Formula & System & Functional & Remark & Result \\
\hline
polar orthorhombic (Pca21) Hf0.5Zr0.5O2 with Ti on 12.5% of the cation sites & (001) film, 0% biaxial strain, one Hf14Zr14Ti4O64 SQS, lowest-barrier unconstrained switching path found, 32 f.u. & r2SCAN+rVV10 & - & transition-state cell volume normalized per cation site 33.16 Å³; theoretical band gap (at the transition state) 3.6 eV \\
polar orthorhombic (Pca21) ZrO2 with Sn on 6.25% of the cation sites & (111) film, -2% biaxial strain, one Zr30Sn2O64 SQS, lowest-barrier unconstrained switching path found, 32 f.u. & r2SCAN meta-GGA & not checked against measurements & energy barrier to polarisation reversal, ΔEb 24.5 meV per formula unit \\
gaseous TaF3Cl & name: chlorotrifluorotantalum & binary-encounter-Bethe (BEB) theory on G0W0 levels//ωB97X-D3(BJ) & not checked against measurements & total electron ionization cross section at 10 eV 0.110 Å²; total electron ionization cross section at 12 eV 0.263 Å²; total electron ionization cross section at 15 eV 0.855 Å²; total electron ionization cross section at 20 eV 2.89 Å²; total electron ionization cross section at 30 eV 6.25 Å²; total electron ionization cross section at 50 eV 9.37 Å² \\
2H-WS2 (P63/mmc) doped on the S site to Se/(Se + S) = 6.25% (2.3×10²¹ cm⁻³) & ordered uncharged dopants in a bulk layered crystal, r2SCAN+rVV10-optimized lattice of the undoped material, spin-orbit effects ignored & HSE06 on r2SCAN+rVV10 geometries & not checked against measurements & height of the conduction valley at 0.25 of the K-to-H distance above the conduction band minimum in the pristine host 0.125 eV; change on doping in the energy of the conduction valley at 0.25 of the way from K to H relative to the band edge 0.073 eV \\
monoclinic HfO2 & Lu substituting for Hf (LuHf), charge +1, spin 1, about C1 symmetry, nucleus: O with 2 Hf at 2.14 to 2.17 Å and 1 Lu at 2.35 Å, with the most spin & DD-PBE0 on HSE06 geometries & a lower, rearranged state exists & ¹⁷O hyperfine coupling (Axx + Ayy + Azz)/3 -20.6 MHz; axial component of the ¹⁷O hyperfine tensor, (A∥ − A_iso)/2 -58.9 MHz; nuclear quadrupole coupling constant of ¹⁷O -14.2 MHz; spin-up minus spin-down electron count in the atom's Voronoi cell 0.792 electrons \\
elementary step SiH2Cl2* → SiHCl2* + H* on the Si termination of TaSi2(10-12) at 6.5 nm⁻² I precoverage & 1.53 nm² surface supercell & rev-vdW-DF2 & this method missed its lab check on clean surfaces' barriers; the barrier may be too high, as the path starts above the reactants' lowest state; the layer rearranges into a higher form than its reference, and a lower one may exist; the search may have missed a lower arrangement of the layer; it binds differently on the clean surface & change in transition-state energy from the clean surface, with both energies relative to the gas 3.16 eV \\
substitutional Ge_(1−x)Zn_x (Fd-3m, x = 3.12%, [Zn] = 1.4×10²¹ cm⁻³) & periodic charge-neutral doping, pristine r2SCAN lattice constants, SOC not included, using the L-valley conduction band edge & HSE06 on r2SCAN geometries & not checked against measurements & Fermi energy measured down from the top of the valence band in the dopant-free host with as many holes and a uniform neutralizing background 0.741 eV \\
unsupported (111) nanosheet comprising 5 cationic layers of orthorhombic Pbcn-Hf0.5Zr0.5O2 & layered order with alternate Hf and Zr planes, 4.9 × 5.7 × 5.2 Å reference cell for indices, -1.5% biaxial lattice strain, no surface passivation & one-shot HSE06 on r2SCAN+rVV10 orbitals and geometries & not checked against measurements; it may have no barrier to the lower form; only metastable & surface formation energy (mean of both faces, relative to the equally strained crystal) 1.4 J m⁻²; E_rel (ref. bulk m-phase, P21/c, at zero strain) 524.1 meV per cation \\